Calculated properties

- Ba5Se4Te [I4/m]: DFT-PBEsol minimum optical phonon frequency ω_min at the Γ point (imaginary modes negative) 52.71 cm-1, one-third of the trace of the high-frequency dielectric tensor 5.672, average lattice thermal conductivity at 300 K 3.949 W/(m·K), lattice thermal conductivity perpendicular to the c axis at 300 K 3.883 W/(m·K), κL,c(300 K) 4.080 W/(m·K), average lattice thermal conductivity of the isotopically pure crystal at 300 K 3.997 W/(m·K)
- cubic Laves phase Co2Nb, +3% biaxial strain in the (001) plane: DFT-PBEsol minimum optical phonon frequency ω_min at the Γ point (imaginary modes negative) -81.13 cm-1
- wurtzite InP [P63mc]: DFT-r2SCAN minimum optical phonon frequency ω_min at the Γ point (imaginary modes negative) 54.34 cm-1, average lattice thermal conductivity at 300 K 73.27 W/(m·K), lattice thermal conductivity perpendicular to the c axis at 300 K 74.29 W/(m·K), κL,c(300 K) 71.23 W/(m·K), average lattice thermal conductivity of the isotopically pure crystal at 300 K 73.90 W/(m·K) [measured: InP (F-43m): thermal conductivity 0.68 W/(cm K) (300 K, n-type); InP (cubic, F-43m): thermal conductivity 70 W/(m K); InP (zincblende, F-43m): thermal conductivity 70 W/(m K) (298 K)]
- MgBaAsBr [P4/nmm]: DFT-HSE06 minimum optical phonon frequency ω_min at the Γ point (imaginary modes negative) 41.63 cm-1
- In4CuNi [P4/mmm], at 3 GPa: DFT-PBEsol minimum optical phonon frequency ω_min at the Γ point (imaginary modes negative) 80.34 cm-1
- TiHfSi2C4 [P3m1]: PET-MAD-S 1.6+D3(BJ) (machine-learned potential) minimum optical phonon frequency ω_min at the Γ point (imaginary modes negative) 69.94 cm-1
- NaLaPbSeTe2 [Cmcm]: DFT-PBEsol minimum optical phonon frequency ω_min at the Γ point (imaginary modes negative) -34.07 cm-1
- MgScGa2 [P4/mmm]: DFT-HSE06 minimum optical phonon frequency ω_min at the Γ point (imaginary modes negative) 114.7 cm-1
- ZnHgCd2Te4 [P3m1], +6.75% shear strain between [0001] and [11-20]: DFT-r2SCAN minimum optical phonon frequency ω_min at the Γ point (imaginary modes negative) 18.85 cm-1
- In3Ga3Al2Sb8 [R3m]: DFT-PBEsol minimum optical phonon frequency ω_min at the Γ point (imaginary modes negative) 20.21 cm-1, average lattice thermal conductivity at 300 K 8.738 W/(m·K), lattice thermal conductivity perpendicular to the c axis at 300 K 9.961 W/(m·K), κL,c(300 K) 6.291 W/(m·K), average lattice thermal conductivity of the isotopically pure crystal at 300 K 8.818 W/(m·K)
- NbSc2LiO6 [R3], +1.5% biaxial strain in the (0001) plane: DFT-r2SCAN minimum optical phonon frequency ω_min at the Γ point (imaginary modes negative) 160.0 cm-1
- β-Ga2O3 [C2/m], +1.5% biaxial strain in the (010) plane: DFT-r2SCAN minimum optical phonon frequency ω_min at the Γ point (imaginary modes negative) 110.2 cm-1, one-third of the trace of the high-frequency dielectric tensor 3.812, mean long-wavelength refractive index 1.952 [measured: unstrained Ga2O3 (C2/m): electronic permittivity 3.7 (from n squared), refractive index 1.84 (single crystal, at 980 nm, lower of two values)]
- In2AsSb [Pmm2]: DFT-PBEsol minimum optical phonon frequency ω_min at the Γ point (imaginary modes negative) 32.98 cm-1, average lattice thermal conductivity at 300 K 8.022 W/(m·K), average lattice thermal conductivity of the isotopically pure crystal at 300 K 8.041 W/(m·K)
- PbSr3O4 [Amm2]: DFT-r2SCAN minimum optical phonon frequency ω_min at the Γ point (imaginary modes negative) -137.3 cm-1, one-third of the trace of the high-frequency dielectric tensor 4.848, mean long-wavelength refractive index 2.202
- Al3CuNiRu [P4mm]: DFT-PBEsol minimum optical phonon frequency ω_min at the Γ point (imaginary modes negative) 125.8 cm-1, ab-plane electron-phonon resistivity at 300 K 11.51 μΩ-cm, c-axis resistivity due to electron-phonon scattering at 300 K 15.39 μΩ-cm, electron-phonon coupling parameter 0.315, electron mean free path λ (300 K) 10.21 nm
- CoMnTe [F-43m]: DFT-PBEsol minimum optical phonon frequency ω_min at the Γ point (imaginary modes negative) 186.2 cm-1
- kesterite SnZnCu2S4, +1% uniaxial strain along [001]: DFT-HSE06 minimum optical phonon frequency ω_min at the Γ point (imaginary modes negative) 75.52 cm-1
- CuZnAu4Cd2Ba2 [C222], on the lattice of Ba2Cd2Au4ZnAg: DFT-r2SCAN minimum optical phonon frequency ω_min at the Γ point (imaginary modes negative) 15.04 cm-1
- Ga3InP3As [R3m], -0.5% biaxial strain in the (0001) plane: DFT-r2SCAN minimum optical phonon frequency ω_min at the Γ point (imaginary modes negative) 45.81 cm-1
- SrAlB2O6 [R-3], on the lattice of SrInB2O6: DFT-PBEsol minimum optical phonon frequency ω_min at the Γ point (imaginary modes negative) -42.56 cm-1
- PdPtTi4 [P4/mmm]: PET-OMat-S (machine-learned potential) minimum optical phonon frequency ω_min at the Γ point (imaginary modes negative) 84.15 cm-1
- Pb7Sn3 [C2/m], +2% biaxial strain in the (001) plane, other dimensions held: PET-OMAD-S (machine-learned potential) minimum optical phonon frequency ω_min at the Γ point (imaginary modes negative) 21.20 cm-1
- NbAg3S4 [I-43m]: DFT-PBEsol minimum optical phonon frequency ω_min at the Γ point (imaginary modes negative) 30.69 cm-1, Δn (ne − no) 0.000
- hexagonal ZrO: SevenNet-0 (machine-learned potential) minimum optical phonon frequency ω_min at the Γ point (imaginary modes negative) 108.1 cm-1